r2SCAN-D4//ωB97X-D3(BJ) predicts that the unimolecular gas-phase decomposition of As(SiH3) to As + SiH3 (remark: not checked against measurements) has a 0 K bond dissociation energy of 2.44 eV.